First-principles data

PET-OMAD-S (machine-learned potential) predicts that Ca6AuAg (space group I4/mmm) has a ΔE_f of -0.3 eV per atom.
PBEsol gives a thin film exposing the (110) face of BaCa₂Mg (≈12-Å-thick layer with the outermost Ca substituted by Sr, indices in the ordered crystal's lattice basis) a nearest-neighbor distance averaged over all atoms of 3.523 Å, a thickness t measured between outermost atomic centres of 9.199 Å and a substituent–host nearest-neighbor distance in the film of 3.388 Å.